orthorhombic TiNiSi (Pnma), neutral Ni-on-Si antisite, 24-atom cell
functional: LDA
density of states within about 0.4 eV of the Fermi energy: 0.723 states/eV per atom